Crystal; Symmetry; Case; Functional; Remark; Distance from the Se atom to its nearest neighbour, O (charge +4) [Å]; Displacement of the Se atom from the lattice site (charge +4) [Å]; Distance from the Se atom to its nearest neighbour, O (charge +3) [Å]; Displacement of the Se atom from the lattice site (charge +3) [Å]; Distance from the Se atom to its nearest neighbour, O (charge +2) [Å]; Displacement of the Se atom from the lattice site (charge +2) [Å]
α-quartz GeO2; P3121; Se on O's site; DFT (r2SCAN); this charge state isn't settled; 1.77; 0.98; 1.73; 1.36; 1.91; 1.32